the reaction CH3C(CH)CHC(CH2)CH3* + O* → CH3C(CH)CHC(CH)CH3* + OH* on Ru(10-15) was studied in optB88-vdW//rev-vdW-DF2 (remark: not checked against measurements), where its reaction energy for separately adsorbed reactants and products equals -0.02 eV. Within harmonic transition-state theory on rev-vdW-DF2, the reaction NH2N* → NHN* + H* on N/Ti-terminated TiN(100) (remark: this method missed its lab check on barriers) is found to have a log10(k<sub>f</sub>/s⁻¹) at 200 °C of 4.0, a log10(k<sub>f</sub>/s⁻¹) at 300 °C of 5.5, a log10(k<sub>f</sub>/s⁻¹) at 400 °C of 6.6 and a log10 of the site-normalized backward rate constant in s⁻¹ at unit coverages, 300 °C of 6.2. Within r2SCAN+rVV10, a neutral O atom on N's site in H-covered GaN(000-1) surface (three-quarters of the surface atoms H-terminated, A = 1.05 nm² per cell) (remark: the polar slab has an unscreened field) is found to have a Bader charge of the O atom (in the top atomic layer (a covered site)) of -1.31 e, a Bader charge of the O atom (in the third atomic layer) of -1.35 e and a Bader charge of the O atom (in the fifth atomic layer) of -1.35 e. Within r2SCAN + T-matrix and Boltzmann transport, interstitial Fe in C (space group Fd-3m) (neutral, 2 unpaired electrons, 1e20 defects/cm³) (remark: this method missed its lab check; leaves out scattering by the defect's spin or reorientation) is found to have an average defect scattering rate of 4 THz phonons from the force-constant difference alone of 1.8 ns⁻¹, an average defect scattering rate of 6 THz phonons from the force-constant difference alone of 12 ns⁻¹, an average defect scattering rate of 8 THz phonons from the force-constant difference alone of 55 ns⁻¹, an average defect scattering rate of 12 THz phonons from the force-constant difference alone of 250 ns⁻¹, an average defect scattering rate of 16 THz phonons from the force-constant difference alone of 220 ns⁻¹ and an average defect scattering rate of 24 THz phonons from the force-constant difference alone of 200 ns⁻¹.